BaH₂O₁₀V₂Zn₃ [R-3m] was studied in DFT-r2SCAN (remark: has imaginary modes), where its electronic permittivity equals 3.79, its refractive index equals 1.95, its birefringence equals 0.015, its reflectance below the gap equals 0.103, its electronic polarisability equals 24.6 Å³ per formula unit and its highest polar longitudinal frequency equals 3123 cm-1.
C₄H₈BNaO₄ [C2/c] was studied in DFT-HSE06, where its electronic permittivity equals 2.26, its refractive index equals 1.50, its birefringence equals 0.089, its reflectance below the gap equals 0.040 and its electronic polarisability equals 10.9 Å³ per formula unit.
Within DFT-r2SCAN, Li3TaO4 [C2/m] is found to have an electronic permittivity of 3.72, an ionic permittivity of 31.8, a refractive index of 1.93, a birefringence of 0.292, a reflectance below the gap of 0.100 and an electronic polarisability of 8.45 Å³ per formula unit.
Ba2Ti3O8 [C2/m] was studied in DFT-HSE06, where its electronic permittivity equals 4.13, its refractive index equals 2.03, its birefringence equals 0.189, its reflectance below the gap equals 0.116 and its electronic polarisability equals 22.9 Å³ per formula unit.
Ca₂O₈Ru₃ [C2/m] was studied in DFT-HSE06, where its electronic permittivity equals 5.39, its refractive index equals 2.32, its birefringence equals 0.681, its reflectance below the gap equals 0.158 and its electronic polarisability equals 23.6 Å³ per formula unit.
TaMoO4 [I41md] was studied in r2SCAN+U and HSE06, where its electronic permittivity equals 8.24, its ionic permittivity equals 37.1, its refractive index equals 2.87, its birefringence equals 0.402, its reflectance below the gap equals 0.234 and its electronic polarisability equals 11.8 Å³ per formula unit.
Within DFT-r2SCAN, B₃Ca₄O₁₀Pr [Cm] (remark: has imaginary modes) is found to have an electronic permittivity of 3.05, a refractive index of 1.75, a birefringence of 0.033, a reflectance below the gap of 0.074, an electronic polarisability of 22.4 Å³ per formula unit and a highest polar longitudinal frequency of 1357 cm-1.
Pu(SO4)(TeO3) [P21/c] was studied in DFT-HSE06, where its electronic permittivity equals 3.92, its refractive index equals 1.98, its birefringence equals 0.213, its reflectance below the gap equals 0.108 and its electronic polarisability equals 15.3 Å³ per formula unit.